First-principles data

At the CHGNet 0.3.0 (machine-learned potential) level, Ga2SbAs (Cmmm) shows a GaAs–GaSb mixing energy (P42/mnm endmembers as reference) of -7.126 meV per atom.